DFT results

high-temperature clinoenstatite (MgSiO₃) in No. 15, (001) biaxial strain, ε∥ = +3%, ε⊥ = 0 by PBE0 → theoretical smallest direct gap 7.245 eV [observed: unstrained MgSiO3 (enstatite, Pbca): band gap = 8.8 eV (300 K, normal-incidence specular reflectance)]
trigonal ordered Si₀.₅Ge₀.₅ in No. 164 by PET-MAD-S 1.6 (machine-learned potential) → volume 21.4 Å³/atom